First-principles data

Sn₃Zn₂Ca₃ (Cmcm), (010)-oriented surface
functional: DFT (r2SCAN)
adsorption energy of whole H2O in r2SCAN: -0.87 eV

ZrHfB₄ (Pmmm)
functional: DFT (r2SCAN)
net magnetic moment: 0.00 μB per atom

Mg56TiSi7N48 (F222)
functional: hybrid DFT (HSE06)
calculated band gap: 2.76 eV

Al₇InBiLa₇O₂₄ (P1)
functional: r²SCANh
net magnetic moment: 0.00 μB per atom

NbZrSrBaO₆ (F4̄3m)
functional: DFT (PBEsol)
formation energy: -3.13 eV per atom

MnBeNaF₅ (P1̄)
functional: r²SCAN+U
shear modulus: 24 GPa
Young's modulus: 62 GPa

MgBaO₂ (P4/mmm)
functional: hybrid DFT (HSE06)
calculated band gap: 1.45 eV

ScCu₂YTe₄ (P2/m)
functional: hybrid DFT (HSE06)
calculated band gap: 0.93 eV

FeNi31 (I4/mmm)
functional: DFT (r2SCAN)
net magnetic moment: 0.79 μB per atom

Ga₅AgS₈ (P4̄2m)
functional: hybrid DFT (HSE06)
formation energy: -0.74 eV per atom

Al₂₄CoY₇O₄₈ (C2)
functional: DFT (r2SCAN)
bulk modulus: 159 GPa

Zr₃Hf₆O (Cmc2₁)
functional: DFT (r2SCAN)
net magnetic moment: 0.00 μB per atom